Crystal & Case & Method & Remark & Zn 2p core-level binding energy shift relative to the Zn average in the defect-free film [eV] \\
\hline
amorphous InGaZnO4 (a-InGaZnO4) & Zn atom (neighbours O at 2.04, 2.06, 2.14 and 2.25 Å; H at 1.80 Å; nearest metal Zn at 2.74 Å; 1.8 Å from the defect) at an O vacancy holding one H (charge +1; as H on metal; the missing O was bonded to 1 In and 3 Zn; nearest metals Zn at 1.9 Å, Zn at 2.0 Å, In at 2.0 Å, Zn at 2.8 Å and Zn at 3.3 Å) & r2SCAN ΔSCF & not checked against measurements; a learned potential made the glass; includes a lasting rearrangement of the glass; without the cell's charged background, about 0.2 eV higher per unit of positive charge & 0.57 \\